Relaxed structures from a DFT study of an As dangling bond (backed by two Ga and one Al) near the interface of Al2O3 on As-terminated GaAs(001)

They can include metastable forms and reference structures, such as a clean host or a free molecule. Learned potentials proposed many of the starting structures, and made any amorphous part.

A reaction's end (Al56As56FGa48H5O78), relaxed in r2SCAN:
244
Lattice="11.3358 0 0 0 11.3358 0 -0.0883 -0.3394 31.3893" pbc="T T T"
As 10.083 4.014 0.164
As 3.552 3.58 0.299
As 0.795 0.4 0.369
H 11.151 5.041 0.447
As 1.771 7.216 0.397
As 7.333 7.387 0.392
As 10.244 10.013 0.566
As 4.755 10.187 0.74
As 6.474 0.606 0.934
Ga 8.431 5.468 1.512
Ga 11.194 2.495 1.722
Ga 2.708 5.37 1.73
Ga 5.296 2.71 1.773
Ga 0.058 8.137 1.859
Ga 2.685 11.064 1.905
Ga 5.731 8.218 1.951
Ga 8.489 10.937 2.081
As 7.008 4.008 3.026
As 9.837 6.752 3.15
As 1.304 3.918 3.182
As 4.174 6.779 3.189
As 4.07 1.202 3.314
As 9.846 1.183 3.298
As 1.388 9.574 3.334
As 7.061 9.569 3.479
Ga 8.361 2.623 4.602
Ga 11.23 5.332 4.596
Ga 5.629 5.38 4.567
Ga 2.694 2.61 4.717
Ga 2.799 8.136 4.7
Ga 8.52 8.119 4.736
Ga 5.562 11.087 4.7
Ga 11.291 11.051 4.683
As 4.204 3.996 6.046
As 1.336 6.724 6.05
As 1.338 1.13 6.111
As 7.01 1.168 6.058
As 9.813 3.964 6.057
As 7.025 6.735 6.08
As 4.178 9.614 6.084
As 9.896 9.612 6.091
Ga 11.23 2.531 7.487
Ga 5.589 2.565 7.476
Ga 8.426 5.346 7.515
Ga 2.772 5.364 7.493
Ga 5.616 8.198 7.475
Ga 11.301 8.172 7.479
Ga 2.764 11.029 7.509
Ga 8.436 11.042 7.463
As 4.2 1.125 8.889
As 9.841 1.104 8.907
As 1.344 3.931 8.89
As 7.009 3.935 8.917
As 4.191 6.794 8.895
As 9.863 6.777 8.887
As 1.36 9.582 8.901
As 7.033 9.614 8.884
Ga 2.771 2.52 10.313
Ga 8.423 2.516 10.329
Ga 11.262 5.348 10.304
Ga 5.61 5.382 10.31
Ga 2.777 8.189 10.334
Ga 8.447 8.184 10.304
Ga 11.259 10.983 10.301
Ga 5.63 11.051 10.303
As 1.358 1.057 11.681
As 4.198 3.969 11.706
As 9.809 3.971 11.722
As 1.357 6.734 11.723
As 7.049 6.766 11.738
As 4.208 9.636 11.7
As 9.837 9.582 11.74
As 7.052 1.091 11.762
Ga 11.22 2.469 13.016
Ga 5.654 2.59 13.108
Ga 11.232 8.107 13.117
Ga 5.65 8.242 13.086
Ga 2.801 11.031 13.146
Ga 2.774 5.335 13.169
Ga 8.414 5.353 13.246
Ga 8.46 10.995 13.217
As 1.334 3.783 14.43
As 9.925 1.103 14.537
As 4.23 1.211 14.485
As 4.264 6.83 14.504
As 1.355 9.511 14.458
As 7.01 9.555 14.62
As 7.006 3.906 14.682
As 9.88 6.744 14.664
Ga 11.202 5.046 15.896
Ga 2.803 8.195 15.918
Ga 0.087 10.989 15.901
Ga 5.638 11.154 15.899
Ga 2.769 2.511 15.995
Ga 5.463 5.325 16.026
Ga 8.508 2.441 16.072
Ga 8.517 8.235 16.122
As 1.884 6.083 17
As 3.686 10.21 17.143
As 9.56 10.155 17.142
As 1.83 0.618 17.396
As 3.668 4.365 17.437
As 7.021 1.035 17.535
As 10.123 3.575 17.481
As 7.054 6.672 17.493
H 5.923 2.12 17.711
H 1.384 6.313 18.411
Al 8.704 5.186 18.579
Al 10.043 9.816 19.401
Al 4.25 10.233 19.487
O 9.752 6.083 19.673
Al 6.404 7.368 19.709
O 10.909 8.302 19.933
O 5.073 8.701 19.993
O 5.321 0.256 20.078
O 8.197 4.311 20.14
O 8.409 10.102 20.102
O 2.74 1.961 20.246
O 2.246 7.458 20.21
O 2.582 10.279 20.155
Al 7.277 0.099 20.282
Al 1.488 0.541 20.389
O 5.496 3.215 20.399
O 5.141 6.226 20.431
Al 1.203 9.039 20.371
O 0.073 10.621 20.397
O 8.269 1.572 20.548
Al 4.456 1.765 20.554
O 0.269 1.932 20.602
O 0.367 4.597 20.602
Al 3.951 7.518 20.684
Al 7.261 3.039 20.806
O 2.858 4.653 20.798
Al 1.558 5.878 20.769
O 7.755 7.713 20.775
Al 1.547 3.238 20.927
Al 9.899 4.728 20.912
Al 9.604 7.39 20.899
Al 4.611 4.665 21.111
Al 9.993 1.633 21.281
Al 7.879 9.204 21.847
O 9.705 3.242 22.064
O 9.617 8.869 22.123
O 1.083 9.016 22.147
O 7.213 10.89 22.101
O 9.741 6.027 22.154
O 1.798 0.584 22.258
O 4.42 1.668 22.324
O 3.776 7.68 22.417
Al 10.95 10.081 22.359
O 10.15 0.358 22.475
O 1.327 6.335 22.486
O 7.033 2.876 22.582
O 4.891 4.485 22.822
O 1.5 3.415 22.876
O 4.161 10.207 22.925
Al 3.429 0.356 22.997
Al 2.085 7.87 23.001
O 6.685 8.489 23.143
Al 4.944 8.768 23.253
Al 5.467 2.58 23.423
Al 8.584 3.044 23.427
Al 1.376 1.764 23.541
Al 7.525 0.196 23.731
Al 1.329 5.035 23.693
Al 9.544 5.909 23.88
O 8.657 1.513 24.214
O 11.222 10.279 24.16
O 6.026 0.905 24.346
O 8.514 4.487 24.388
O 8.756 7.365 24.433
Al 10.059 0.355 24.485
O 2.769 1.098 24.474
O 2.826 5.593 24.512
O 8.667 10.376 24.528
O -0.01 1.728 24.564
Al 4.654 5.024 24.552
O 11.106 5.354 24.62
O 2.075 8.426 24.662
Al 6.752 7.634 24.796
O 4.967 3.284 24.928
O 4.926 8.197 24.922
O 6.31 5.902 24.998
Al 9.122 8.853 25.325
Al 0.792 9.469 25.374
Al 3.495 8.97 25.808
Al 7.536 4.91 25.878
O 4.275 10.56 25.938
Al 5.632 0.338 25.981
Al 2.881 0.499 26.156
O 7.559 8.51 26.224
Al 0 1.903 26.33
Al 2.803 6.033 26.288
O 10.745 8.698 26.26
O 1.934 10.3 26.363
O 10.317 0.44 26.467
O 4.192 5.019 26.454
Al 10.798 5.098 26.465
Al 4.763 3.364 26.706
O 8.976 5.643 26.664
O 4.477 1.486 26.822
O 1.714 1.796 26.804
O 10.611 3.388 26.84
O 1.227 5.514 26.806
O 7.006 0.038 26.919
O 6.579 3.802 26.95
O 3.181 7.654 26.977
Al 7.673 8.352 27.949
Al 11.107 8.624 28.079
Al 10.313 0.254 28.238
O 3.788 3.116 28.414
O 10.674 5.379 28.368
O 7.326 6.704 28.427
Al 1.729 2.298 28.538
O 9.38 8.618 28.534
Al 6.945 0.096 28.634
Al 1.114 5.621 28.649
Al 8.912 5.733 28.573
O 1.02 7.517 28.628
Al 4.464 1.375 28.724
O 11.161 1.734 28.684
Al 6.88 3.548 28.703
O 0.189 10.288 28.651
Al 10.524 3.502 28.806
O 8.582 3.953 28.844
Al 2.938 7.66 28.794
O 5.14 -0.262 28.992
O 6.272 1.906 28.985
O 8.798 -0.009 29.123
O 2.664 0.863 29.085
O 1.072 3.831 29.072
O 2.901 5.824 29.05
O 7.091 9.504 29.194
O 4.796 7.766 29.31
O 2.914 9.416 29.331
O 5.698 4.807 29.412
Al 1.732 10.72 29.549
Al 3.933 4.447 29.627
Al 6.084 6.552 29.718
Al 4.715 9.526 29.729
Al 8.779 9.671 29.919
F 9.292 6.386 30.104
H 6.769 0.413 30.866
H 0.728 6.049 30.919

A reaction's end (Al56As56FGa48H5O78), relaxed in r2SCAN:
244
Lattice="11.3358 0 0 0 11.3358 0 -0.0883 -0.3394 31.3893" pbc="T T T"
As 9.573 3.41 0.014
As 3.595 3.577 0.291
As 7.521 7.309 0.302
As 0.875 0.386 0.371
As 1.943 7.289 0.524
As 10.33 10.012 0.561
As 4.85 10.163 0.732
As 6.569 0.614 0.908
H 11.203 5.139 0.881
Ga 8.548 5.268 1.369
H 0.236 5.508 1.416
Ga 11.163 2.507 1.598
Ga 5.37 2.703 1.752
Ga 2.814 5.335 1.786
Ga 0.104 8.154 1.92
Ga 5.918 8.213 1.885
Ga 2.763 11.039 1.892
Ga 8.589 10.971 2.079
As 7.068 3.993 3.015
As 1.335 3.878 3.147
As 9.861 6.694 3.094
As 4.308 6.806 3.148
As 4.135 1.189 3.289
As 9.951 1.187 3.305
As 1.472 9.577 3.358
As 7.166 9.572 3.454
Ga 8.424 2.601 4.583
Ga 11.289 5.32 4.563
Ga 5.702 5.354 4.558
Ga 2.732 2.58 4.686
Ga 2.894 8.122 4.688
Ga 8.585 8.08 4.706
Ga 0.007 11.045 4.7
Ga 5.625 11.07 4.67
As 7.066 1.15 6.039
As 4.242 3.979 6.017
As 9.868 3.957 6.039
As 1.404 6.708 6.02
As 1.399 1.116 6.117
As 7.078 6.725 6.07
As 4.247 9.609 6.077
As 9.95 9.578 6.077
Ga 5.635 2.55 7.449
Ga 8.487 11.02 7.445
Ga 11.278 2.525 7.476
Ga 2.821 5.346 7.477
Ga 8.48 5.333 7.502
Ga 0.03 8.152 7.461
Ga 5.671 8.185 7.47
Ga 2.822 11.015 7.507
As 4.25 1.119 8.881
As 9.884 1.091 8.89
As 1.389 3.922 8.882
As 7.05 3.924 8.898
As 4.234 6.781 8.882
As 9.915 6.767 8.875
As 1.407 9.569 8.892
As 7.081 9.605 8.879
Ga 2.812 2.51 10.304
Ga 8.461 2.503 10.312
Ga 11.302 5.335 10.297
Ga 5.65 5.369 10.298
Ga 2.818 8.175 10.325
Ga 8.494 8.173 10.294
Ga 5.673 11.043 10.296
Ga 11.3 10.972 10.289
As 1.392 1.05 11.673
As 4.233 3.962 11.7
As 9.843 3.96 11.713
As 1.391 6.726 11.717
As 7.087 6.756 11.726
As 4.244 9.628 11.69
As 9.874 9.577 11.734
As 7.089 1.085 11.755
Ga 11.25 2.459 13.009
Ga 5.684 2.581 13.103
Ga 11.261 8.099 13.112
Ga 5.683 8.231 13.075
Ga 2.831 11.02 13.137
Ga 2.802 5.326 13.163
Ga 8.446 5.343 13.239
Ga 8.491 10.989 13.212
As 1.356 3.779 14.428
As 9.951 1.099 14.537
As 4.255 1.203 14.479
As 4.29 6.825 14.495
As 1.38 9.506 14.454
As 7.034 9.552 14.612
As 7.032 3.902 14.679
As 9.903 6.74 14.662
Ga 11.222 5.043 15.897
Ga 2.827 8.188 15.911
Ga 0.109 10.983 15.899
Ga 5.655 11.144 15.897
Ga 2.791 2.504 15.987
Ga 5.483 5.321 16.019
Ga 8.528 2.437 16.073
Ga 8.532 8.232 16.119
As 1.911 6.076 16.997
As 3.7 10.204 17.144
As 9.577 10.151 17.14
As 1.847 0.616 17.392
As 3.693 4.355 17.431
As 7.032 1.03 17.534
As 10.127 3.588 17.488
As 7.048 6.686 17.496
H 5.934 2.116 17.704
H 1.426 6.312 18.411
Al 8.692 5.196 18.578
Al 10.028 9.818 19.405
Al 4.232 10.237 19.493
O 9.728 6.093 19.684
Al 6.386 7.372 19.717
O 10.891 8.307 19.95
O 5.055 8.707 20.01
O 5.302 0.264 20.079
O 8.173 4.316 20.135
O 8.394 10.106 20.105
O 2.225 7.468 20.227
O 2.563 10.287 20.163
Al 7.258 0.102 20.276
O 2.715 1.967 20.252
Al 1.467 0.549 20.394
O 5.463 3.222 20.4
O 5.119 6.232 20.442
Al 1.182 9.049 20.385
O 0.052 10.63 20.403
O 8.247 1.577 20.543
Al 4.43 1.769 20.559
O 0.247 1.94 20.59
O 0.342 4.608 20.609
Al 3.932 7.526 20.701
Al 7.231 3.042 20.79
O 2.829 4.661 20.796
Al 1.533 5.888 20.778
O 7.735 7.719 20.787
Al 1.521 3.245 20.928
Al 9.875 4.736 20.913
Al 9.585 7.398 20.913
Al 4.58 4.671 21.114
Al 9.973 1.636 21.268
Al 7.86 9.213 21.853
O 9.682 3.243 22.05
O 9.596 8.881 22.139
O 7.192 10.897 22.102
O 9.726 6.031 22.165
O 1.058 9.03 22.161
O 1.758 0.595 22.267
O 4.385 1.671 22.329
O 3.754 7.686 22.436
Al 10.927 10.101 22.373
O 10.13 0.379 22.482
O 1.306 6.343 22.499
O 6.993 2.871 22.567
O 4.835 4.495 22.832
O 1.465 3.421 22.877
O 4.132 10.217 22.926
Al 3.39 0.363 23.004
Al 2.059 7.882 23.014
O 6.666 8.502 23.154
Al 4.925 8.784 23.259
Al 5.431 2.586 23.424
Al 8.552 3.031 23.395
Al 1.331 1.774 23.556
Al 7.495 0.2 23.736
Al 1.286 5.035 23.698
Al 9.512 5.907 23.89
O 8.621 1.522 24.217
O 11.195 10.307 24.175
O 8.457 4.482 24.332
O 5.996 0.911 24.354
O 8.726 7.369 24.438
Al 10.031 0.381 24.515
O 2.73 1.105 24.481
O 8.639 10.388 24.542
O -0.05 1.772 24.592
Al 4.58 5.032 24.565
O 11.073 5.343 24.642
O 2.749 5.587 24.566
O 2.048 8.454 24.67
Al 6.726 7.638 24.805
O 4.935 3.295 24.931
O 4.915 8.218 24.93
O 6.255 5.907 24.993
Al 9.097 8.863 25.324
Al 0.765 9.493 25.388
Al 7.461 4.852 25.8
Al 3.476 8.972 25.81
O 4.236 10.569 25.941
Al 5.6 0.339 25.989
Al 2.84 0.518 26.167
O 7.554 8.497 26.253
O 10.707 8.723 26.273
Al -0.039 1.952 26.372
Al 2.725 6.014 26.362
O 1.892 10.325 26.387
O 10.284 0.477 26.481
O 4.134 5.011 26.47
Al 10.792 5.099 26.49
O 8.934 5.59 26.56
Al 4.71 3.36 26.708
O 4.444 1.492 26.824
O 1.691 1.843 26.797
O 6.975 0.034 26.927
O 10.576 3.428 26.934
O 6.532 3.802 26.945
O 1.133 5.574 26.923
O 3.166 7.654 26.969
Al 7.691 8.385 27.981
Al 11.099 8.658 28.088
Al 10.308 0.278 28.253
Al 8.795 5.633 28.334
O 3.746 3.129 28.417
Al 1.707 2.335 28.538
O 10.523 5.498 28.529
O 7.397 6.721 28.482
Al 6.929 0.109 28.644
O 1.03 7.602 28.637
O 9.39 8.579 28.609
Al 4.431 1.373 28.728
O 11.182 1.733 28.696
Al 6.792 3.55 28.719
O 0.176 10.314 28.652
Al 1.016 5.705 28.847
Al 2.937 7.685 28.775
O 8.463 4.004 28.856
O 5.13 -0.258 28.99
O 6.22 1.91 28.982
Al 10.514 3.494 29.013
O 8.791 -0.018 29.111
O 2.647 0.878 29.062
O 1.026 3.861 29.085
O 2.879 5.865 29.06
O 7.093 9.513 29.223
O 4.825 7.771 29.287
O 2.937 9.431 29.326
O 5.648 4.842 29.385
Al 1.736 10.725 29.533
Al 3.887 4.477 29.615
Al 6.085 6.554 29.735
Al 4.734 9.528 29.728
Al 8.789 9.694 29.958
F 0.719 5.999 30.638
H 6.865 0.438 30.844

A reaction's end (Al56As56FGa48H5O78), relaxed in r2SCAN:
244
Lattice="11.3358 0 0 0 11.3358 0 -0.0883 -0.3394 31.3893" pbc="T T T"
As 9.716 3.589 0.018
As 0.903 0.374 0.251
As 7.545 7.334 0.307
As 1.761 7.14 0.402
As 4.109 4.004 0.545
As 10.365 10.004 0.537
H 3.01 2.997 0.605
As 4.889 10.186 0.727
As 6.633 0.596 0.913
Ga 8.693 5.362 1.39
Ga 11.24 2.549 1.535
Ga 2.778 11.062 1.833
Ga 2.809 5.557 1.937
Ga 0.143 8.155 1.887
Ga 5.961 8.264 1.906
Ga 5.611 2.637 1.975
Ga 8.68 10.986 2.07
As 1.389 3.926 3.121
As 7.221 4.075 3.086
As 9.928 6.741 3.128
As 4.381 6.899 3.24
As 4.141 1.198 3.307
As 10.027 1.241 3.273
As 1.505 9.605 3.32
As 7.227 9.621 3.458
Ga 8.533 2.639 4.617
Ga 0.014 5.352 4.57
Ga 5.765 5.401 4.596
Ga 2.775 2.64 4.693
Ga 8.634 8.126 4.726
Ga 2.935 8.213 4.717
Ga 0.069 11.081 4.673
Ga 5.674 11.103 4.685
As 7.127 1.191 6.037
As 4.298 4.015 6.028
As 1.46 6.754 6.022
As 1.445 1.157 6.111
As 9.952 3.996 6.07
As 7.138 6.772 6.098
As 10.009 9.628 6.075
As 4.299 9.668 6.111
Ga 8.538 11.055 7.449
Ga 0.006 2.553 7.498
Ga 5.692 2.583 7.456
Ga 2.872 5.386 7.482
Ga 8.54 5.371 7.518
Ga 0.076 8.19 7.464
Ga 5.719 8.224 7.491
Ga 2.868 11.072 7.523
As 9.932 1.124 8.899
As 4.302 1.163 8.894
As 1.445 3.959 8.893
As 7.102 3.959 8.903
As 4.281 6.815 8.893
As 9.968 6.806 8.885
As 1.455 9.607 8.893
As 7.132 9.643 8.888
Ga 2.861 2.547 10.319
Ga 8.506 2.533 10.32
Ga 0.013 5.366 10.304
Ga 5.696 5.398 10.306
Ga 2.859 8.208 10.331
Ga 8.538 8.203 10.303
Ga 0.006 10.999 10.296
Ga 5.717 11.074 10.304
As 1.433 1.08 11.675
As 4.278 3.993 11.712
As 9.885 3.991 11.717
As 1.431 6.757 11.722
As 7.13 6.785 11.732
As 9.914 9.604 11.741
As 4.285 9.658 11.694
As 7.132 1.115 11.76
Ga 11.285 2.482 13.013
Ga 5.723 2.603 13.11
Ga 11.294 8.12 13.119
Ga 5.718 8.255 13.08
Ga 2.865 11.044 13.14
Ga 2.837 5.353 13.168
Ga 8.482 5.367 13.247
Ga 8.525 11.011 13.217
As 1.389 3.803 14.428
As 9.982 1.12 14.539
As 4.288 1.223 14.478
As 4.321 6.85 14.496
As 1.411 9.527 14.454
As 7.064 9.575 14.617
As 7.066 3.924 14.682
As 9.934 6.764 14.671
Ga 11.248 5.058 15.901
Ga 2.854 8.208 15.914
Ga 0.142 11.006 15.9
Ga 5.677 11.16 15.902
Ga 2.818 2.517 15.984
Ga 5.508 5.339 16.016
Ga 8.552 2.447 16.076
Ga 8.558 8.257 16.13
As 1.939 6.091 16.994
As 3.717 10.222 17.149
As 9.606 10.178 17.144
As 1.874 0.639 17.386
As 3.72 4.371 17.428
As 7.042 1.05 17.537
As 10.148 3.6 17.488
As 7.056 6.704 17.492
H 5.945 2.137 17.695
H 1.455 6.326 18.408
Al 8.682 5.188 18.564
Al 10.011 9.821 19.415
Al 4.204 10.229 19.508
O 9.712 6.081 19.675
Al 6.353 7.363 19.711
O 10.864 8.302 19.948
O 5.022 8.694 20.015
O 5.282 0.248 20.095
O 8.15 4.295 20.112
O 8.367 10.086 20.093
O 2.196 7.455 20.235
O 2.534 10.279 20.185
Al 7.239 0.085 20.279
O 2.686 1.936 20.296
O 5.433 3.185 20.4
O 5.086 6.216 20.425
Al 1.153 9.035 20.403
O 0.029 10.619 20.44
Al 1.45 0.528 20.489
O 8.233 1.556 20.542
Al 4.4 1.734 20.602
O 0.227 1.914 20.625
O 0.314 4.582 20.622
Al 3.903 7.51 20.707
Al 7.21 3.019 20.771
O 2.796 4.639 20.793
Al 1.502 5.868 20.772
O 7.699 7.702 20.786
Al 9.847 4.718 20.904
Al 9.553 7.388 20.9
Al 1.493 3.221 20.965
Al 4.551 4.647 21.086
Al 9.95 1.615 21.288
Al 7.82 9.19 21.855
O 9.652 3.231 22.049
O 9.684 6.021 22.142
O 9.558 8.863 22.134
O 7.165 10.878 22.096
O 1.022 9.012 22.179
O 1.733 0.592 22.352
O 4.341 1.651 22.372
O 3.724 7.673 22.442
Al 10.885 10.08 22.391
O 10.086 0.357 22.502
O 6.973 2.84 22.547
O 1.27 6.328 22.488
O 4.813 4.478 22.8
O 1.447 3.4 22.913
Al 2.028 7.859 23.022
O 4.063 10.206 22.979
Al 3.357 0.364 23.12
O 6.611 8.497 23.153
Al 4.872 8.78 23.28
Al 5.425 2.568 23.414
Al 8.523 3.013 23.39
Al 7.465 0.179 23.73
Al 1.318 1.769 23.656
Al 1.255 5.026 23.689
Al 9.456 5.905 23.858
O 8.574 1.51 24.225
O 11.135 10.268 24.196
O 5.957 0.868 24.343
O 8.403 4.48 24.3
O 8.675 7.367 24.41
Al 9.991 0.371 24.536
Al 4.566 5.024 24.519
O 2.749 5.588 24.517
O 8.595 10.371 24.544
O 2.688 1.07 24.607
O 11.221 1.772 24.618
O 11.02 5.339 24.598
O 2.002 8.392 24.69
Al 6.674 7.65 24.806
O 5.004 3.321 24.912
O 6.203 5.92 24.972
O 4.869 8.243 24.958
Al 9.062 8.844 25.311
Al 0.713 9.436 25.388
Al 7.414 4.86 25.762
Al 3.411 8.995 25.856
Al 5.566 0.313 25.982
O 4.186 10.571 26.079
O 7.52 8.482 26.247
Al 2.718 6.033 26.293
O 10.658 8.659 26.277
Al 2.75 0.518 26.397
Al 11.22 1.98 26.411
Al 10.728 5.125 26.426
O 1.838 10.251 26.392
O 10.229 0.466 26.484
O 4.083 4.979 26.457
O 8.873 5.614 26.511
Al 4.731 3.362 26.68
O 4.51 1.546 26.787
O 1.605 1.977 26.799
O 1.097 5.613 26.799
O 6.942 -0.016 26.925
O 10.46 3.469 26.91
O 6.529 3.831 26.948
O 3.145 7.632 26.997
Al 7.645 8.381 27.97
Al 11.046 8.591 28.094
Al 10.26 0.235 28.248
Al 8.767 5.664 28.281
O 10.492 5.634 28.442
O 2.689 0.604 28.469
O 3.76 3.071 28.481
O 7.359 6.714 28.469
Al 6.927 0.109 28.638
Al 4.444 1.334 28.628
Al 1.655 2.31 28.627
Al 0.997 5.685 28.644
O 9.336 8.557 28.618
O 0.136 10.259 28.612
O 11.078 1.734 28.653
Al 6.81 3.544 28.704
O 1.001 7.55 28.68
O 8.482 4.029 28.841
Al 2.937 7.628 28.815
Al 10.446 3.502 28.931
O 6.259 1.899 28.953
O 0.904 3.931 28.951
O 2.831 5.797 29.037
O 5.148 -0.248 29.052
O 8.75 -0.073 29.131
O 7.024 9.466 29.239
O 4.811 7.704 29.336
O 2.97 9.361 29.34
O 5.654 4.823 29.389
Al 1.767 10.658 29.351
Al 3.893 4.457 29.576
Al 4.787 9.49 29.718
Al 6.1 6.529 29.756
Al 8.733 9.634 29.993
F 2.03 2.084 30.292
H 6.803 0.606 30.859
H 0.71 5.78 31.168

A reaction's end (Al56As56FGa48H5O78), relaxed in r2SCAN:
244
Lattice="11.3358 0 0 0 11.3358 0 -0.0883 -0.3394 31.3893" pbc="T T T"
As 9.674 3.562 0.029
As 3.588 3.594 0.302
As 0.855 0.423 0.374
As 7.392 7.318 0.395
As 1.891 7.254 0.525
As 10.309 10.049 0.578
As 4.823 10.196 0.741
As 6.545 0.636 0.919
Ga 8.555 5.319 1.398
Ga 11.164 2.584 1.617
Ga 5.36 2.729 1.765
Ga 2.772 5.342 1.794
Ga 0.072 8.152 1.902
Ga 5.819 8.241 1.947
Ga 2.74 11.073 1.898
Ga 8.561 10.998 2.089
As 7.066 4.016 3.021
As 9.851 6.715 3.108
As 1.31 3.916 3.165
As 4.246 6.809 3.188
As 4.119 1.216 3.299
As 9.934 1.223 3.297
As 1.451 9.581 3.339
As 7.135 9.598 3.468
Ga 8.408 2.621 4.593
Ga 11.268 5.347 4.585
Ga 5.688 5.372 4.565
Ga 2.72 2.61 4.696
Ga 2.854 8.143 4.71
Ga 8.564 8.108 4.712
Ga -0.011 11.064 4.683
Ga 5.606 11.097 4.688
As 4.232 4 6.03
As 1.377 6.73 6.045
As 1.382 1.132 6.111
As 7.052 1.172 6.052
As 9.851 3.975 6.051
As 7.065 6.745 6.076
As 4.226 9.628 6.084
As 9.937 9.603 6.077
Ga 11.266 2.539 7.479
Ga 5.623 2.57 7.462
Ga 2.809 5.365 7.487
Ga 8.465 5.353 7.511
Ga 0.006 8.176 7.476
Ga 5.656 8.204 7.474
Ga 2.806 11.037 7.511
Ga 8.475 11.04 7.45
As 4.238 1.135 8.888
As 9.875 1.108 8.897
As 1.378 3.935 8.887
As 7.04 3.942 8.909
As 4.225 6.799 8.89
As 9.899 6.784 8.886
As 1.395 9.589 8.899
As 7.071 9.621 8.883
Ga 2.803 2.526 10.311
Ga 8.453 2.519 10.319
Ga 5.641 5.386 10.307
Ga 11.293 5.351 10.302
Ga 2.809 8.193 10.331
Ga 8.481 8.189 10.303
Ga 11.29 10.989 10.297
Ga 5.664 11.057 10.3
As 1.385 1.065 11.681
As 4.226 3.975 11.706
As 9.837 3.974 11.719
As 1.385 6.74 11.722
As 7.079 6.771 11.735
As 4.237 9.642 11.696
As 9.866 9.59 11.739
As 7.082 1.098 11.761
Ga 11.245 2.473 13.016
Ga 5.679 2.595 13.108
Ga 11.256 8.112 13.116
Ga 5.676 8.245 13.083
Ga 2.826 11.034 13.143
Ga 2.798 5.339 13.168
Ga 8.44 5.356 13.244
Ga 8.486 11.001 13.217
As 1.354 3.79 14.433
As 9.947 1.11 14.542
As 4.252 1.215 14.485
As 4.287 6.836 14.502
As 1.377 9.517 14.458
As 7.031 9.562 14.619
As 7.029 3.913 14.684
As 9.9 6.75 14.666
Ga 11.22 5.053 15.9
Ga 2.823 8.199 15.917
Ga 0.107 10.993 15.903
Ga 5.655 11.157 15.901
Ga 2.789 2.516 15.994
Ga 5.481 5.331 16.025
Ga 8.526 2.447 16.077
Ga 8.533 8.241 16.123
As 1.906 6.088 17.003
As 3.702 10.213 17.147
As 9.579 10.158 17.146
As 1.848 0.623 17.397
As 3.689 4.369 17.437
As 7.034 1.039 17.538
As 10.133 3.591 17.489
As 7.057 6.688 17.5
H 5.936 2.125 17.712
H 1.415 6.323 18.416
Al 8.701 5.197 18.582
Al 10.039 9.817 19.408
Al 4.246 10.236 19.495
O 9.74 6.093 19.687
Al 6.399 7.373 19.721
O 10.904 8.306 19.951
O 5.068 8.707 20.011
O 5.316 0.262 20.083
O 8.187 4.316 20.139
O 8.406 10.103 20.11
O 2.24 7.467 20.229
O 2.577 10.286 20.163
Al 7.271 0.099 20.284
O 2.73 1.967 20.251
Al 1.481 0.548 20.39
O 5.479 3.221 20.4
O 5.134 6.231 20.444
Al 1.196 9.048 20.385
O 0.065 10.629 20.404
O 8.261 1.574 20.546
Al 4.445 1.768 20.559
O 0.262 1.938 20.593
O 0.356 4.606 20.609
Al 3.946 7.524 20.702
Al 7.246 3.04 20.793
O 2.844 4.661 20.797
Al 1.547 5.887 20.778
O 7.748 7.717 20.793
Al 1.536 3.245 20.928
Al 9.889 4.734 20.916
Al 9.598 7.397 20.917
Al 4.596 4.669 21.115
Al 9.988 1.632 21.271
Al 7.873 9.209 21.859
O 9.698 3.24 22.052
O 9.611 8.878 22.14
O 7.207 10.894 22.108
O 9.74 6.029 22.168
O 1.074 9.028 22.161
O 1.776 0.592 22.264
O 4.402 1.669 22.329
O 3.77 7.683 22.438
Al 10.942 10.095 22.373
O 10.144 0.373 22.483
O 1.319 6.341 22.498
O 7.01 2.869 22.57
O 4.854 4.49 22.831
O 1.483 3.421 22.877
O 4.148 10.212 22.931
Al 3.408 0.359 23.001
Al 2.075 7.879 23.013
O 6.681 8.5 23.162
Al 4.939 8.779 23.266
Al 5.447 2.585 23.425
Al 8.569 3.029 23.398
Al 1.352 1.772 23.55
Al 7.51 0.197 23.741
Al 1.305 5.036 23.699
Al 9.53 5.908 23.895
O 8.638 1.518 24.218
O 11.209 10.298 24.176
O 8.478 4.48 24.337
O 6.012 0.911 24.354
O 8.742 7.37 24.445
Al 10.048 0.375 24.51
O 2.748 1.102 24.477
O 8.653 10.382 24.549
O -0.032 1.764 24.581
Al 4.603 5.031 24.563
O 11.092 5.347 24.645
O 2.774 5.589 24.558
O 2.063 8.444 24.671
Al 6.742 7.637 24.814
O 4.957 3.295 24.933
O 4.927 8.213 24.938
O 6.275 5.905 24.993
Al 9.113 8.859 25.337
Al 0.78 9.484 25.388
Al 7.48 4.852 25.804
Al 3.487 8.976 25.814
O 4.256 10.569 25.94
Al 5.616 0.342 25.988
Al 2.86 0.512 26.162
O 7.57 8.488 26.269
O 10.729 8.717 26.282
Al -0.019 1.948 26.355
Al 2.754 6.023 26.351
O 1.916 10.315 26.381
O 10.307 0.473 26.476
O 4.158 5.016 26.467
Al 10.817 5.102 26.496
O 8.94 5.598 26.568
Al 4.732 3.363 26.711
O 4.46 1.493 26.823
O 1.706 1.827 26.794
O 6.992 0.036 26.925
O 10.594 3.421 26.914
O 6.553 3.803 26.949
O 1.169 5.575 26.91
O 3.174 7.661 26.977
Al 7.708 8.395 28
Al 11.12 8.659 28.099
Al 10.327 0.282 28.246
Al 8.827 5.641 28.347
O 3.779 3.13 28.419
Al 1.72 2.318 28.532
O 10.565 5.479 28.47
O 7.44 6.736 28.542
Al 6.943 0.121 28.642
O 9.407 8.619 28.609
Al 4.449 1.378 28.726
O 11.195 1.735 28.699
Al 6.818 3.555 28.722
O 1.036 7.587 28.67
O 0.197 10.318 28.656
Al 1.056 5.685 28.833
Al 2.951 7.686 28.784
O 8.493 4.007 28.857
O 5.142 -0.254 28.989
O 6.243 1.913 28.983
Al 10.543 3.499 28.984
O 1.058 3.85 29.049
O 8.806 0.017 29.107
O 2.664 0.877 29.071
O 2.907 5.867 29.066
O 7.115 9.536 29.233
O 4.841 7.785 29.289
O 2.941 9.431 29.342
O 5.671 4.845 29.389
Al 3.91 4.475 29.621
Al 1.746 10.731 29.554
Al 4.739 9.538 29.737
Al 6.09 6.56 29.759
Al 8.807 9.74 29.953
H 10.107 6.496 30.497
F 0.755 5.856 30.656
H 9.486 6.868 30.687
H 6.841 0.448 30.853
